| compound | case | method | remark | In 1s XPS binding energy shift (initial-state approximation) referenced to the mean of all In sites in the defect-free film [eV] | initial-state In 1s core-level shift (CLS) from the same atom's binding energy in the pristine structure [eV] |
|---|---|---|---|---|---|
| low-density amorphous structure of InGaZnO<sub>4</sub> at 5.24 grams per cubic centimetre | In atom (bonded to 5 O; 3.28 Å from the defect) at an O vacancy holding one H (charge -1; as H on metal; the missing O was bonded to 1 In, 1 Ga and 1 Zn; nearest metals Ga at 1.5 Å, Zn at 1.7 Å, In at 2.3 Å, Zn at 3.0 Å and Zn at 3.3 Å) | DFT-r2SCAN | not checked against measurements; a learned potential made the glass; it may ionize in a larger cell; metals trap two of the electrons, and in HSE06 such forms are almost never as stable as charge +1; without the cell's charged background, about 0.2 eV higher per unit of positive charge; with the core hole its sign may differ | -0.21 | -0.41 |
| amorphous ternary oxide containing indium and zinc in a mole ratio of 5 to 1 | In atom (bonded to 6 O; 3.78 Å from the defect) at an O vacancy (charge 0; the missing O was bonded to 4 In; nearest metals In at 1.9 Å, In at 1.9 Å, In at 2.3 Å, In at 2.4 Å and In at 3.8 Å) | DFT-r2SCAN | not checked against measurements; a learned potential made the glass; it may ionize in a larger cell; with the core hole its sign may differ | -0.37 | 0.13 |
| amorphous ternary oxide containing indium and zinc in a mole ratio of 1 to 1 | In atom (bonded to 6 O; 3.91 Å from the defect) at an O vacancy with one H 2.3 Å away (charge -1; as H on metal; the missing O was bonded to 1 In and 3 Zn; the metals nearest to the vacant site are In at 1.9 Å, Zn at 2.0 Å, Zn at 2.2 Å, Zn at 2.2 Å and In at 3.0 Å) | DFT-r2SCAN | not checked against measurements; a learned potential made the glass; it may ionize in a larger cell; metals trap two of the electrons, and in HSE06 such forms are almost never as stable as charge +1; without the cell's charged background, about 0.2 eV higher per unit of positive charge; with the core hole its sign may differ | -0.21 | -0.05 |
| amorphous InGaZnO_x (In/Ga/Zn molar ratio 5/1/6) | In atom (bonded to 4 O; to 5 O without the defect; 2.37 Å from the defect) at an O vacancy (charge 0; the missing O was bonded to 2 In and 1 Ga; nearest metals In at 1.6 Å, Ga at 1.7 Å, In at 2.4 Å, Zn at 3.3 Å and In at 3.6 Å) | DFT-r2SCAN | not checked against measurements; a learned potential made the glass; it may ionize in a larger cell; with the core hole its sign may differ | 0.41 | 0.37 |
| amorphous In-Ga oxide (In:Ga = 3:1) | In atom (bonded to 6 O; to 5 O without the defect; 3.26 Å from the defect) at an O vacancy (charge +2; the missing O was bonded to 3 In and 1 Ga; nearest metals In at 2.2 Å, Ga at 2.2 Å, In at 2.3 Å, In at 2.5 Å and In at 3.3 Å) | DFT-r2SCAN | not checked against measurements; a learned potential made the glass; the structure isn't a minimum in HSE06; without the cell's charged background, about 0.2 eV higher per unit of positive charge; with the core hole its sign may differ | 0.04 | 0.07 |
| amorphous ternary oxide containing indium and zinc in a mole ratio of 1 to 2 | In atom (bonded to 5 O and 1 H; to 6 O without the defect; 1.95 Å from the defect) at interstitial H (charge -1; as H on metal; nearest metals Zn at 1.7 Å, In at 2.0 Å, Zn at 2.7 Å, In at 2.8 Å and Zn at 2.9 Å) | DFT-r2SCAN | not checked against measurements; a learned potential made the glass; usually not the lowest form at this charge; includes a lasting rearrangement of the glass; without the cell's charged background, about 0.2 eV higher per unit of positive charge; with the core hole its sign may differ | -0.05 | 0.32 |
| amorphous InGaZnO_x (In/Ga/Zn molar ratio 10/1/1) | In atom (bonded to 6 O; to 5 O without the defect; 2.80 Å from the defect) at interstitial H (charge -1; as a hydroxyl; nearest metals In at 2.4 Å, In at 2.7 Å, In at 2.8 Å, Ga at 2.9 Å and In at 3.4 Å) | DFT-r2SCAN | not checked against measurements; a learned potential made the glass; the structure isn't a minimum in HSE06; it may ionize in a larger cell; metals trap two of the electrons, and in HSE06 such forms are almost never as stable as charge +1; includes a lasting rearrangement of the glass; without the cell's charged background, about 0.2 eV higher per unit of positive charge; with the core hole its sign may differ | -0.38 | 0.07 |
| amorphous InGaZnO_x (In/Ga/Zn molar ratio 2/1/2) | In atom (bonded to 6 O; to 5 O without the defect; 3.84 Å from the defect) at an O vacancy holding one H (charge -1; as H on metal; the missing O was bonded to 3 In and 1 Zn; nearest metals In at 1.8 Å, In at 2.2 Å, Zn at 2.2 Å, In at 2.3 Å and Zn at 3.7 Å) | DFT-r2SCAN | not checked against measurements; a learned potential made the glass; it may ionize in a larger cell; metals trap two of the electrons, and in HSE06 such forms are almost never as stable as charge +1; without the cell's charged background, about 0.2 eV higher per unit of positive charge; with the core hole its sign may differ | -0.18 | -0.38 |